Computed values

- Al3P2As in P3m1, no. 156, uniaxial strain ∥ [0001]: +1.5%, transverse dimensions constant: GFN1-xTB (tight binding) (remark: without LO-TO splitting) highest zone-center phonon frequency 398 cm⁻¹
- SnCdS2 in P4mm, no. 99: LDA (VWN) calculated band gap 0.0 eV
- Ca3AsSb in Pm-3m, +2.4% uniaxial strain along [110]: GGA-PBEsol energy relative to the unstrained cell 2.738 meV/atom, uniaxial stress, positive in tension 1.182 GPa
- CoAuAs4 in C2/m, no. 12: rev-vdW-DF2 volume 18 Å³ per atom